Computed values

[MACE-MPA-0 (machine-learned potential)] Ba₃TiAl₂O₉ [P-3m1, no. 164]: bulk modulus B0 = 150 GPa
[PET-OMat-S (machine-learned potential)] Ti₅Ru₄Zn [P4/mmm, no. 123]: bulk modulus B0 = 179 GPa
[SevenNet-0 (machine-learned potential)] HfMoN₂ [P-6m2, no. 187] (remark: doubtful: it relaxed to a cell whose proportions differ from the given one's by over 8%): bulk modulus B0 = 302 GPa
[DFT-PBEsol] MgAc₂O₄ [I4/mmm, no. 139]: bulk modulus B0 = 141 GPa
[MACE-MPA-0 (machine-learned potential)] Hf5Co4Zn [P4/mmm]: bulk modulus B0 = 136 GPa
[DFT-r2SCAN] Ga2PAs [P4/mmm]: bulk modulus B0 = 89 GPa
[PET-OMat-S (machine-learned potential)] Ti₂WGe₂ [P4/mbm, no. 127]: bulk modulus B0 = 165 GPa
[PET-OMat-S (machine-learned potential)] Mg₃Ir₂PtIn₃ [P-62m, no. 189]: bulk modulus B0 = 97 GPa